Simulation summary

PBEsol run on hexagonal NiSi (#194) (remark: doubtful: it includes the strain energy of another functional's geometry) finished: energy relative to the Pnma structure = 106.0 meV/atom
PBE run on rock-salt MgO, [110] axis strained uniaxially by +0.75% finished: hole mass (harmonic mean over directions) = 0.848 m_e, energy relative to the unstrained cell = 0.438 meV/atom, uniaxial stress, positive in tension = 2.162 GPa
PBE run on rhombohedral ScLiS₂ (#166) finished: theoretical smallest direct gap = 2.431 eV
r2SCAN+D3(BJ) run on 1T-HfSe₂ (#164), P = 3 GPa finished: lattice constant a = 3.699 Å, lattice constant c = 5.929 Å, density = 7.953 g/cm³, mean distance to the nearest neighbour = 2.647 Å, shortest distance from Se to its first shell of neighbours = 2.647 Å, longest distance from Se to its first shell of neighbours = 2.647 Å; vs lab value: HfSe2 (CdI2 type, P-3m1) at ambient pressure: a = 3.744 Å; HfSe2 (P-3m1) at ambient pressure: density 7.46 g/cm³